Crystal, Symmetry, Case, Theory, Electron effective mass m* [m₀]
Ge3Si3N8, R3, +1.2% biaxial strain in the (10-10) plane, GGA-PBE, 0.32